{"compound": "monoclinic Bi2GaSbTe6", "space_group": "Cm", "method": "PBEsol+D3", "remark": "doubtful: it includes the strain energy of another functional's geometry", "energy of mixing from BiSbTe3 and BiGaTe3 in the C2/m structure [meV/atom]": 17.87}